Simulation summary

Within rev-vdW-DF2, the surface reaction SiClI* → SiI* + Cl* on the Si-terminated MnP-type RhSi(011) surface (axes b < a < c) (remark: not checked against measurements) is found to have a reaction energy E_rxn, non-interacting separate adsorbates of 0.04 eV.
The reaction O-H* + Ni(acac)2 → O-Ni(acac)* + Hacac (first ligand exchange) on α-cristobalite SiO2(101) with 4.9 single silanols per nm² (1.63 nm² cell) was studied in r2SCAN+rVV10 (remark: not checked against measurements), where its E_ads before reaction (negative = bound) equals -1.39 eV, its reaction energy ΔE, separated reactants → separated products equals 0.13 eV, its reaction energy from separated reactants to adsorbed products, before desorption equals -0.67 eV and its desorption energy E_des (gaseous product) equals 0.80 eV.
Within RPBE//r2SCAN+rVV10, the reaction C2H4(g) → C2H4* (addition to dangling bonds; one C atom bonds to the bare site) at a bare C atom on otherwise H-covered diamond(111) (a neighbouring C bears H, 0.88 nm² cell) (remark: r2SCAN+rVV10 missed its lab check on barriers; a barrierless path may exist) is found to have a forward reaction barrier from the adsorbed state of 0.61 eV, a transition-state energy relative to the separated reactants of 0.75 eV, a reverse activation energy of 0.42 eV and an effective energy barrier (largest climb from any state to any later state on the path) of 0.75 eV.
Within transition-state theory on rev-vdW-DF2//r2SCAN+rVV10 (no better than guessing on published processes), the initial uptake of bis(ethylcyclopentadienyl)ruthenium after the inhibitor bis(dimethylamino)dimethylsilane (100 Pa; a full layer wherever it stays) on OH-terminated Cu2O(100) (5.6 bridging groups per nm², a model for native Cu oxide) relative to methyl-terminated amorphous SiO2 (2.8 Si-CH3 and 1.4 OH per nm², a model for SiOCH) (partial pressure of the precursor: 10 Pa) (remark: this method missed its lab check on sticking probabilities; first steps on ideal surfaces, not a film's selectivity; one patch of a glass that a learned potential made; the slab may have a lower form; this approach missed its lab check on selectivity; uptake on SiOCH may be too high; uptake on oxidised Cu is rough) is found to have a log10 of the uptake rate ratio, surface-oxidized Cu versus SiOCH, 150 °C of 15.9, a log10 of the uptake rate ratio, surface-oxidized Cu versus SiOCH, 250 °C of 12.0 and a log10 of the uptake rate ratio, surface-oxidized Cu versus SiOCH, 350 °C of 9.5.
Within r2SCAN+rVV10, Ge-doped o-ZrO2 (Pca2₁) at 6.25% of the cation sites, with the dopants layered in successive adjacent cation planes perpendicular to b (Zr30Ge2O64 cell, zero applied stress, homogeneous P reversal with polar → spacer and spacer → polar layer transformation) (remark: not checked against measurements) is found to have a ΔE between final and initial polarization states, E_final − E_initial, with dopants kept on their original sites of 0.1 meV per formula unit and a P_sp (half the switching charge along c) of 42.1 μC/cm2.
Within PBE0-D3(BJ) on a saddle from the learned potential OrbMol-v2, the ligand redistribution In(CH3)3(g) + Zn(C2H5)2(g) → In(C2H5)(CH3)2(g) + Zn(C2H5)(CH3)(g) (remark: not checked against measurements; DFT didn't confirm this saddle) is found to have a singlet transition-state energy without ZPE relative to the free reactants of -21.0 kJ/mol.
polar orthorhombic (Pca21) Hf0.5Zr0.5O2 with Mg on 3.12% of the cation sites and compensating vacancies on 1.56% of the O sites ((111) film at +2% biaxial strain, one quasi-random Zr16Hf15MgO63 cell, single domain, axis 1 the long one and 3 along the polarization as counted from fluorite) was studied in r2SCAN (remark: not checked against measurements), where its elastic stiffness coefficient c44 (Voigt notation) equals 75 GPa, its elastic stiffness coefficient c55 (Voigt notation) equals 55 GPa and its elastic stiffness coefficient c66 (Voigt notation) equals 97 GPa.
cleavage of hydrogen from surface-bound N(CH3)3, with CH3N(CH2)CH3 and H both staying adsorbed, on RuAl(100) terminated by aluminum was studied in rev-vdW-DF2, where its C-H bond length in the transition state (breaking bond) equals 1.48 Å, its magnitude of the imaginary vibrational wavenumber at the saddle point, slab kept rigid equals 1354 cm-1, its Q_ads^TS (Bader, net) equals -0.68 e and its ZPE correction to E_a,fwd equals -0.18 eV.
The Zr self-interstitial in ZrAl (Cmcm, no. 63) (most stable open-site configuration found, dumbbells excluded) was studied in r2SCAN, where its relaxation volume in a 96-site supercell equals 22.7 Å^3.
Within RPBE + a Boltzmann size-effect model, Li2PdGa (F-43m, no. 216) (monocrystalline, zero surface specularity, mean over crystallographic orientations) (remark: not checked against measurements; its bulk resistivity comes from a calculation that missed its lab check) is found to have a film resistivity ρ at t = 5 nm, T = 295 K of 17.9 μΩ·cm, a film resistivity ρ at t = 10 nm, T = 295 K of 13.8 μΩ·cm, a film resistivity ρ at t = 20 nm, T = 295 K of 11.7 μΩ·cm and a film resistivity ρ at t = 50 nm, T = 295 K of 10.4 μΩ·cm.
Tetrakis(ethylmethylamido)hafnium adsorbed on a-Si2N2O with mixed termination (1.7 NH2 + 3.4 OH + 3.4 NH per nm²) (in-plane cell area 1.18 nm²) was studied in r2SCAN+rVV10 (remark: not checked against measurements; crowded by its periodic images; one patch of a glass that a learned potential made; the slab has a lower form), where its E_ads of the molecule (negative = bound) equals -1.35 eV.
The reaction [C4H10N]* + Ru(tmm)(CO)3 → [C4H10N]Ru(tmm)(CO)2* + CO (Ru(tmm)(CO)3 = tricarbonyl(trimethylenemethane)ruthenium) at a full inhibitor layer of butylamine (bound by BuNH2 → C4H10N* + ½ H2; 5.6 per nm²) on clean TiN(100) (1.78 nm² surface unit cell, gas-phase pressure of 10 Pa) was studied in transition-state theory on rev-vdW-DF2//r2SCAN+rVV10 (remark: not checked against measurements; from a constrained structure, not a true saddle; with estimated vibrations), where its log10 of the reactive uptake coefficient at 250 °C equals -43.2.
Within optB88-vdW//rev-vdW-DF2, AlH2(EtCp) adsorbed on Al/Ni-terminated NiAl(110) (remark: the same calculation in rev-vdW-DF2 missed its lab check; some starts fell apart, so it may be short-lived) is found to have an adsorption energy E_ads (negative = bound) of -2.17 eV and a formation energy relative to Al(s), CH4(g) and H2(g) of 5.37 eV.
SiCl2 surface species on an MoSi2(112) slab (tetragonal, Si-terminated) was studied in rev-vdW-DF2 (remark: this method missed its lab check on binding energies), where its harmonic free energy of adsorption at 10 Pa and 200 °C equals -0.81 eV, its harmonic free energy of adsorption at 10 Pa and 300 °C equals -0.55 eV and its harmonic free energy of adsorption at 10 Pa and 400 °C equals -0.29 eV.
The reaction S(g) → S(surface) on initially bare Al(110), after adsorbing 13.3 S per nm² (0.90 nm² cell) was studied in r2SCAN+rVV10 (remark: this method missed its lab check; a rebuilt layer, which a real surface needn't reach), where its mean differential reaction energy over the range from zero to this coverage equals -5.12 eV.
Within r2SCAN ΔSCF, C replacing Al paired with N replacing O in α-Al2O3 (R-3c, no. 167) (charge -2, atom: C with 1 N at 1.22 Å, part of the defect) (remark: such values missed their lab check; less sure, as charge may have moved towards the hole) is found to have a C 1s binding energy minus that of carbon substituting for aluminum in charge state +1 of -7.14 eV and a final-state relaxation contribution to the C 1s BE shift (reference: C on the Al sublattice at charge +1) of 0.16 eV.